Simulation summary

crystal  space group  theory  remark  mixing enthalpy with respect to I4mm Cs2NiCl5 and I4mm Rb2NiCl5 [meV/atom]
CsRbNiCl5  Imm2  WC  doubtful: it includes the strain energy of another functional's geometry  2.734